We ran transition-state theory on HSE06-D3(BJ)//r2SCAN+rVV10 on the reaction O-H* + AlHMe2 → O-AlMe2* + H2 (AlHMe2 = hydridodimethylaluminium) on methylated a-SiO2 (SiOCH model) with 2.8 Si-CH3 and 1.4 OH per nm² (10 Pa gas pressure, 1.45 nm² cell) (remark: r2SCAN+rVV10 missed its lab check on sticking probabilities; one patch of a glass that a learned potential made; the slab may have a lower form) and found that its Ea(from adsorbed state, 250 °C) in the Arrhenius rate law is 0.31 eV, its base-10 logarithm of the unimolecular rate constant from the adsorbed state in s⁻¹ at 250 °C is 9.8, its log10(k_−1/s⁻¹) for the reverse step at 250 °C is -0.3 and its log10 of the probability of reaction per gas-surface collision at 250 °C is 0.0.
We ran transition-state theory on ωB97M-V//r2SCAN+rVV10 on the reaction N-H* + Ru(tmm)(CO)3 → N-Ru(CO)3(tmm·H)* (Ru(tmm)(CO)3 = tricarbonyl(trimethylenemethane)ruthenium) at a full inhibitor layer of butanal (bound by butanal → C4H8O*; 0.9 per nm²) on amorphous Si3N4 with surface densities of 4.3 NH2 and 4.3 NH per nm² (10 Pa gas pressure, 1.16 nm² cell) (remark: not checked against measurements; from a constrained structure, not a true saddle; its edge-sharing tetrahedra may be unusually reactive; one patch of a glass that a learned potential made; the slab has a lower form; the true top may be higher; with estimated vibrations) and found that its Ea(from adsorbed state, 250 °C) in the Arrhenius rate law is 1.12 eV, its base-10 logarithm of the unimolecular rate constant from the adsorbed state in s⁻¹ at 250 °C is 2.4, its log10(k_−1/s⁻¹) for the reverse step at 250 °C is 5.5 and its log10 of the site-normalized forward reaction rate in s⁻¹ at 250 °C, treating the reaction as irreversible is -4.1.